Computed values

1. non-crystalline SiO2 with 4.1 surface OH groups per square nanometer, reaction Ru(tmm)(CO)3 → Ru(tmm)(CO)2* + CO (Ru(tmm)(CO)3 = tricarbonyl(trimethylenemethane)ruthenium) at a full inhibitor layer of butylphosphonic acid (bound by BuPO3H2 + OH* → PC4H10O3* + H2O; 3.4 per nm²), lateral cell area 1.45 nm², under 10 Pa of gas: transition-state theory on rev-vdW-DF2//r²SCAN+rVV10 (remark: not checked against measurements; from a constrained structure, not a true saddle; one patch of a glass that a learned potential made; the final products' energy is unknown; the slab has a lower form; with estimated vibrations) log10 of the net rate per site in s⁻¹, ignoring competing reactions (150 °C) -42.2, log10 of the net rate per site in s⁻¹, ignoring competing reactions (250 °C) -34.5, log10 of the net rate per site in s⁻¹, ignoring competing reactions (350 °C) -29.2